Simulation summary

With r2SCAN+rVV10, we obtain for a surface O atom (bonded to H and Si, and to Hf of the adsorbate; level with the adsorbate-free surface's top heavy atom) beside the adsorbed product of the step O-H* + Hf(OEt)4 → O-Hf(OEt)3* + EtOH on α-cristobalite SiO₂ (101) with silanol number α_OH = 4.9 nm⁻² (single silanols) (coverage 0.61 per nm²) (remark: the product may have lower forms) a bond length O-H of 0.97 Å, a bond length O-Si of 1.65 Å and a bond length O-Hf (to the adsorbate) of 2.44 Å.

Calculations on a surface O atom (bonded to H and Al, and to Si of the adsorbate; 0.5 Å below the adsorbate-free surface's top heavy atom) beside intact adsorbed SiI4 on amorphous Al2O3 with 7.2 OH per nm² (coverage 0.90 per nm²) with r2SCAN+rVV10 (remark: one small patch, and a learned potential made the glass; the surface is metastable, as it has a lower form; at best metastable, as a reacted form is lower) yield a bond length O-H of 0.97 Å, a bond length O-Al of 1.93 Å and a bond length O-Si (to the adsorbate) of 1.84 Å.

With r2SCAN+rVV10, we obtain for a surface O atom (bonded to H and Si, and to B of the adsorbate; donating an H bond to O; level with the adsorbate-free surface's top heavy atom) beside intact adsorbed BF3 on 4H-SiC(0001), with one OH on each top Si atom (coverage 1.02 per nm²) (remark: an idealized termination) a bond length O-H of 1.02 Å, a bond length O-Si of 1.72 Å, a bond length O-B (to the adsorbate) of 1.63 Å and a hydrogen-bond length from H to its acceptor (donated to O) of 1.61 Å.

With r2SCAN+rVV10, we obtain for an O atom (bonded to H and C, and to Ir of the surface; donating an H bond to O) of intact adsorbed MeOH on Ir(111) surface with a 1/4 ML (2×2) oxygen overlayer in fcc hollow sites (coverage 0.98 per nm²) a bond length O-H of 0.97 Å, a bond length O-C of 1.45 Å, a bond length O-Ir (to the surface) of 2.20 Å, a hydrogen-bond length from H to its acceptor (donated to O) of 2.15 Å and a height above the adsorbate-free surface's top heavy atom of 1.0 Å.

Calculations on a surface O atom (bonded to H and Hf, and to Zr of the adsorbate; level with the adsorbate-free surface's top heavy atom; one of 2 alike) beside reacted Zr(NMe2)4 (turned into C8H25N4Zr (with H from the slab, on Hf and O)) on amorphous HfO₂ with 6.7 OH groups/nm² (coverage 0.84 per nm²) with r2SCAN+rVV10 (remark: one small patch, and a learned potential made the glass; other products may be lower) yield a bond length O-H of 0.97 Å, a bond length O-Hf of 2.18 Å and a bond length O-Zr (to the adsorbate) of 2.21 Å.

With r2SCAN+rVV10, we obtain for a surface O atom (bonded to H and 2 Zn; 1.7 Å below the adsorbate-free surface's top heavy atom) beside reacted HCOOH (split into CHO2 (on Zn) and H (on O)) on fluorinated wurtzite ZnO(10-10), with 11.9 F per nm² (coverage 0.75 per nm²) (remark: the surface is metastable, as it has a lower form; other products may be lower) a bond length O-H of 0.97 Å, a shortest bond length O-Zn of 1.90 Å and a longest bond length O-Zn of 2.01 Å.

Calculations on an O atom (in C3H6O2; bonded to H and C) of reacted EtCOOH (inserted into a surface Si-Si bond) on dimerized Si(100) (2×1) with a monolayer of H, one on each dimer atom (coverage 0.85 per nm²) with r2SCAN+rVV10 (remark: other products may be lower) yield a bond length O-H of 0.97 Å, a bond length O-C of 1.42 Å and a height above the adsorbate-free surface's top heavy atom of 1.8 Å.

With r2SCAN+rVV10, we obtain for a surface O atom (bonded to H and Zr; accepting an H bond from O; 0.4 Å above the adsorbate-free surface's top heavy atom) beside intact adsorbed SiMe3(NMe2) on hydroxylated monoclinic ZrO2(-111), with 4.5 bridging OH per nm² (coverage 0.75 per nm²) (remark: a bond of the surface opens) a bond length O-H of 0.96 Å, a bond length O-Zr of 2.04 Å and a hydrogen-bond length from H to its acceptor (accepted from O) of 2.20 Å.

With r2SCAN+rVV10, we obtain for a surface O atom (bonded to H and 2 Ti; level with the adsorbate-free surface's top heavy atom) beside reacted hexafluoroacetylacetone (enol) (split into C5HF6O2 (on Ti) and H (on O)) on clean anatase TiO₂(101) (coverage 0.86 per nm²) (remark: other products may be lower) a bond length O-H of 0.97 Å, a shortest bond length O-Ti of 1.97 Å and a longest bond length O-Ti of 2.09 Å.

Calculations on an O atom (in OH; bonded to H, and to Si of the surface; accepting an H bond from O) of reacted H2O2 (split into 2 × OH (on Si)) on bare NiSi(010), in the setting Pnma, whose b is the shortest axis (coverage 0.89 per nm²) with r2SCAN+rVV10 (remark: the thin slab distorts; the surface is metastable, as it has a lower form; other products may be lower) yield a bond length O-H of 0.96 Å, a bond length O-Si (to the surface) of 1.68 Å, a hydrogen-bond length from H to its acceptor (accepted from O) of 1.87 Å and a height above the adsorbate-free surface's top heavy atom of 1.6 Å.

Calculations on an O atom (in C6H17N2OZr; bonded to H and Zr, and to Zn of the surface; accepting an H bond from O, donating an H bond to O) of the adsorbed product of the step O-Zr(NEtMe)3* + H2O → O-Zr(NEtMe)2(OH)* + HNEtMe (earlier: Zr(NEtMe)4 binds at O-H and loses NEtMe as HNEtMe) on amorphous InGaZnO₄ with 6.9 OH groups/nm² (coverage 0.86 per nm²) with r2SCAN+rVV10 (remark: one small patch, and a learned potential made the glass; the surface is metastable, as it has a lower form; the product may have lower forms) yield a bond length O-H of 1.00 Å, a bond length O-Zr of 2.14 Å, a bond length O-Zn (to the surface) of 1.97 Å, a hydrogen-bond length from H to its acceptor (accepted from O) of 1.87 Å, a hydrogen-bond length from H to its acceptor (donated to O) of 1.58 Å and a height above the adsorbate-free surface's top heavy atom of -1.6 Å.

Calculations on an O atom (bonded to 2 H, and to Al of the surface) of intact adsorbed H2O on bare NiAl(110) (coverage 1.08 per nm²) with r2SCAN+rVV10 yield a bond length O-H of 0.97 Å, a bond length O-Al (to the surface) of 2.04 Å and a height above the adsorbate-free surface's top heavy atom of 2.2 Å.

Calculations on a surface O atom (bonded to H and Al; accepting an H bond from O, donating an H bond to Cl; level with the adsorbate-free surface's top heavy atom) beside intact adsorbed HfCl4 on AlN(0001) surface with 3/4 of the topmost Al atoms terminated by OH and the remaining 1/4 by H₂O (coverage 1.00 per nm²) with r2SCAN+rVV10 (remark: the slab has an unscreened polarization field; the surface is metastable, as it has a lower form; at best metastable, as a reacted form is lower; a bond of the surface opens) yield a bond length O-H of 0.97 Å, a bond length O-Al of 1.75 Å, a hydrogen-bond length from H to its acceptor (accepted from O) of 1.51 Å and a hydrogen-bond length from H to its acceptor (donated to Cl) of 2.32 Å.